a-SiO2 (4.1 OH/nm²), surface O atom (bonded to H and Si, and to Hf of the adsorbate; 0.3 Å below the adsorbate-free surface's top heavy atom) beside the adsorbed product of the step (O)2HfCl2* + H2O → (O)2HfCl(OH)* + HCl (earlier: HfCl4 binds at O-H and loses Cl as HCl, then the grafted group loses Cl as HCl to another O-H), at a coverage of 0.69/nm² / HSE06 ΔSCF on r2SCAN+rVV10 geometries (remark: its lab check passed, but had no case like this; one small patch, and a learned potential made the glass; the surface is metastable, as it has a lower form; the product may have lower forms) / O 1s XPS binding energy referred to the vacuum level of the surface before adsorption and calibrated to a single measured peak 539.85 eV / O 1s binding energy shift relative to the substrate peak 1.68 eV
a-HfO2 (6.7 OH/nm²), O atom (bonded to H and O, and to Hf of the surface; donating an H bond to O) of intact adsorbed H2O2, at a coverage of 0.84/nm² / PBEsol ΔSCF on r2SCAN+rVV10 geometries (remark: its lab check passed, but had no case like this; one small patch, and a learned potential made the glass; less sure, as electrons probably drifted into a level that the hole pulls down) / O 1s XPS binding energy referred to the vacuum level of the surface before adsorption and calibrated to a single measured peak 538.23 eV / O 1s binding energy shift relative to the substrate peak 3.72 eV
α-Al2O3 (0001) (hydroxylated, bridging OH: 15.3 nm⁻²), O atom (in CH4AlO; bonded to H and Al; accepting an H bond from O) of the adsorbed product of the step O-AlMe2* + H2O → O-AlMe(OH)* + CH4 (earlier: AlMe3 monomer binds at O-H and loses Me as CH4), at a coverage of 0.73/nm² / HSE06 ΔSCF on r2SCAN+rVV10 geometries (remark: its lab check passed, but had no case like this; the product may have lower forms) / O 1s XPS binding energy referred to the vacuum level of the surface before adsorption and calibrated to a single measured peak 535.17 eV / O 1s binding energy shift relative to the substrate peak 1.01 eV